DFT results

Within DFT (r2SCAN), HfZrCSb in P63mc is found to have a calculated band-gap energy of 0.00 eV. KC3O4N3 in C2/m was studied in GW (G₀W₀@r2SCAN), where its calculated band-gap energy equals 2.55 eV. Within hybrid DFT (HSE06), BiHgN in C2/m is found to have a calculated band-gap energy of 0.00 eV. Within hybrid DFT (HSE06), Sr2P2S6·10H2O in P-1 is found to have a calculated band-gap energy of 4.55 eV. Ni7Pt4 in P-1 was studied in DFT (r2SCAN), where its calculated band-gap energy equals 0.00 eV. Within hybrid DFT (HSE06), C18H24O2 in P-1 is found to have a calculated band-gap energy of 3.63 eV. In2NpO6 in P42/mnm was studied in hybrid DFT (HSE06), where its calculated band-gap energy equals 3.36 eV. Mg14ZnVO16 in P4/mmm was studied in hybrid DFT (HSE06), where its calculated band-gap energy equals 2.89 eV.